DFT results

Task: estimate the HSE06 result for Cs2HfI6 (space group Fm-3m).
Answer: computed E_gap 3.0 eV